DFT results

Calculations on RhNi7 [Fm-3m] (-1.6% biaxial strain in the (001) plane) with v2-sregTM yield an electronic density of states near the Fermi level (within about 0.2 eV) of 1.325 states/eV per atom, a spin polarization near the Fermi level of -67.52 % and a largest local spin magnetic moment μ_spin of 0.811 μB.